Computed values

Q: What does SevenNet-l3i5 (machine-learned potential) give for In5As2Sb3 (Cm)?
A: The volume is 34 Å³ per atom.

Q: What does vdW-DF3-opt1 give for Mo2Rh12SnGe (I4/mmm, No. 139)?
A: The volume is 14 Å³ per atom.

Q: What does HISS give for Cd2Zn3S2Te3 (R3m, No. 160)?
A: The theoretical smallest direct gap is 1.261 eV.

Task: estimate the hybrid DFT (HSE06) result for the (10-10) PtB surface (P-3m1, No. 164) (13.3 Å thick film).
Answer: density of states within about 0.2 eV of the Fermi level 0.154 states/eV per atom